Calculations on a C atom (bonded to 2 H and C) of intact adsorbed C2H4 on fluorinated monoclinic HfO2(001), with 7.6 bridging F per nm² (coverage 0.95 per nm²) with PBEsol ΔSCF on r2SCAN+rVV10 geometries (remark: not checked against measurements; one of several forms of this termination; the surface is metastable, as it has a lower form) yield a C 1s XPS chemical shift referenced to the C atom bonded to C and 2 H in the free C₂H₄ molecule of -0.23 eV.